Calculated properties

MoSi2-type PdZr2, strained +4.5% in shear between [110] and [001] by DFT (PBEsol) (remark: without LO-TO splitting) → maximum zone-center phonon frequency (no LO-TO splitting) 230 cm^-1